First-principles data

| crystal | space group | case | theory | theoretical band gap [eV] |
|---|---|---|---|---|
| CuI2 | P4/mmm | - | PBE+D3(BJ) | 0.00 |
| tetragonal K2SnBr6 | - | -1% uniaxial strain along [100] | GGA-PBE | 1.58 |